Calculated properties

## triclinic Cu$_3$AlGeS$_5$ in P1
DFT-r2SCAN results
mass density: 4.09 g/cm^3
formation energy ΔE$_{cp}$ relative to the most competing phases: 22 meV atom⁻¹
crystal binding energy relative to isolated atoms: 4.00 eV atom⁻¹

## hexagonal Ba$_3$MgTe$_2$S$_3$ in P6$_3$/mcm
r²SCAN+rVV10 results
B$_0$: 34 GPa

## TaAu3 in I4/mmm
r²SCAN+rVV10 results
degree of current spin polarization (negative when minority-spin dominated): 0.00 %
root mean square Fermi velocity: 6.09 10⁵ m/s
smallest principal plasma frequency: 4.36 eV
ρλ: 15.8 10⁻¹⁶ Ω m²
best-axis ρλ product: 15.5 10⁻¹⁶ Ω m²
resistivity times electron mean free path along the axis where the product is largest: 16.0 10⁻¹⁶ Ω m²

## triclinic La$_3$YNi$_2$Ti$_2$O$_{12}$ in P-1
DFT-r2SCAN results
B$_0$: 170 GPa

## orthorhombic vanadium dioxide fluoride in Pnma
r²SCAN+rVV10 results
modulus of rigidity: 31 GPa
modulus of elasticity in tension: 73 GPa

## orthorhombic ScSbTe$_3$ in Pnma
r²SCAN's bands fitted to HSE06's (with spin-orbit coupling) results
band gap used in the calculation (HSE06 with spin-orbit coupling): 0.95 eV

## orthorhombic NbSbO$_4$ in Pna2$_1$
r²SCAN+rVV10 results
mass density: 5.77 g/cm^3
formation energy ΔE$_{cp}$ relative to the most competing phases: -36 meV atom⁻¹
crystal binding energy relative to isolated atoms: 5.84 eV atom⁻¹
experimental value: density 5.68 g/cm³ (stibiocolumbite, calculated from unit cell, X-ray)

## orthorhombic lead bromide chloride in Pnma
DFT-r2SCAN results
B$_0$: 27 GPa

## orthorhombic In$_4$Se$_2$S in Pnnm
r²SCAN+rVV10 results
modulus of rigidity: 18 GPa
modulus of elasticity in tension: 47 GPa

## orthorhombic Y$_3$Ge$_5$
DFT-r2SCAN results
atomic volume: 22 Å^3/atom

## monoclinic Co$_3$Mn$_7$O$_{11}$ in P2$_1$
r²SCAN+U results
mass density: 4.76 g/cm^3
formation energy ΔE$_{cp}$ relative to the most competing phases: 95 meV atom⁻¹

## Mg3CuGa4 in P4/mmm
DFT-r2SCAN results
net spin moment: 0.0 μB/atom

## tetragonal MgHgSn$_2$P$_4$ in I-4
strained cells' levels (r²SCAN, without spin-orbit coupling) results
deformation potential Ξ of the conduction band: 5.4 eV

## cubic Ga$_4$Sb$_3$As in P-43m
DFT-HSE06 results
polar optical phonon scattering rate of channel electrons: 3.6 per ps

## hexagonal NaBa$_4$Y$_3$Al$_4$O$_{15}$ in P6$_3$mc, temperature: 300
Boltzmann equation in PET-MAD, on a structure that the potential relaxed and DFT didn't results
average phonon thermal conductivity at room temperature from Boltzmann transport with an ML potential: 1.98 W/m-K
lattice contribution to the thermal conductivity at room temperature, maximum over all directions (Boltzmann transport, machine-learnt potential): 2.37 W/m-K
κ$_L$ along the lowest-κ direction at room temperature (MLIP, BTE): 1.79 W/m-K
ratio of κ$_L$ along the most conductive direction to that along the least conductive at room temperature (Boltzmann transport, ML interatomic potential): 1.33
mean phonon thermal conductivity κ$_{ph}$ at room temperature for isotopically pure material (Boltzmann transport, machine-learned force field): 1.98 W/m-K
phonon ⟨Γ/ω⟩ at room temperature (MLIP, BTE): 2.45 %

## orthorhombic strontium hafnium oxide in Pnma
DFT-HSE06 results
net spin moment: 0.0 μB/atom

## orthorhombic HfAsTe in Immm
DFT-r2SCAN results
calculated energy band gap: 0.0 eV

## orthorhombic Mg$_4$BeSi$_{10}$O$_{25}$ in Ccc2
DFT-r2SCAN results
ε$_{inf}$: 2.26
min ω$_{opt}$(Γ): -5 cm⁻¹
highest zone-centre phonon wavenumber with the longitudinal-optical (LO) correction: 1276 cm⁻¹

## orthorhombic potassium cuprate(III) in Cmcm, temperature: 300
r²SCAN+U results
r2SCAN+U Boltzmann-transport lattice thermal conductivity κ$_l$ along the highest-κ direction at room temperature: 13.18 W/m-K
average lattice thermal conductivity of the isotopically pure crystal at room temperature (BTE, r2SCAN+U): 6.29 W/m-K
relative weight of four-phonon processes in the scattering of heat-conducting phonons at room temperature (r2SCAN+U Boltzmann transport): 15.5 %
phonon mean free path at 50% cumulative lattice thermal conductivity at room temperature (BTE, r2SCAN+U): 8.0 nm
r2SCAN+U phonon thermal conductivity in the a direction at room temperature from Boltzmann transport theory: 2.08 W/m-K
b-axis κ$_L$ at room temperature from the phonon BTE with r2SCAN+U: 3.31 W/m-K

## rhombohedral Co$_3$AlO$_6$ in R-3
DD-r²SCANH results
DD-r²SCANH E$_g$(min. direct) − E$_g$(fundamental): 0.02 eV

## rhombohedral Cd$_2$Hf$_2$(CN$_2$)$_3$N$_2$ in R-3m
r²SCAN, without spin-orbit coupling, over all directions results
CBM effective mass: 0.87 m_0

## triclinic Bi$_2$SiTeO$_8$ in P-1
r²SCAN+rVV10 results
modulus of rigidity: 85 GPa
modulus of elasticity in tension: 212 GPa

## tetragonal Ti$_3$WC$_4$ in I4/mmm
DFT-r2SCAN results
mass density: 7.71 g/cm^3
crystal binding energy relative to isolated atoms: 7.35 eV atom⁻¹
electronic density of states at the Fermi level N(E$_F$): 0.271 per eV per atom

## Cs2BaPbF6 in P21/c
r²SCAN+rVV10 results
atomic volume: 23 Å^3/atom